DFT results

| compound | case | functional | remark | result |
|---|---|---|---|---|
| α-cristobalite SiO2(101) slab bearing 4.9 single silanols (≡Si-OH) per square nanometer of surface | band of the skeletal bend at CH bonded to two C and Hf (mixed with the bend of CH bonded to two C and Hf; skeletal bend at Hf bonded to 11 C and O; the higher in wavenumber of 2 such; 4 modes per cell) at the reacting site after the step O-H* + HfCp2Me2 → O-Hf(C5H5)2Me* + CH4, cell area 1.6 nm² | r²SCAN+rVV10 | such values missed their lab check in r2SCAN+rVV10; the product may have lower forms | intensity-weighted mean harmonic frequency 859 cm^-1; harmonic frequency ω of the deuterated analog (D for H) 797 cm^-1 |
| monoclinic HfO2(001) surface after amination, with 3.8 bridging NH2 per nm² and 3.8 bridging OH per nm² | band of the symmetric N-H stretch of NH2 bonded to two Hf (2 modes per cell) at the reacting site before the step N-H* + MoO2Cl2 → N-MoO2Cl* + HCl, cell area 1.1 nm² | rev-vdW-DF2 | such values missed their lab check in r2SCAN+rVV10 | intensity-weighted mean harmonic frequency 3377 cm^-1 |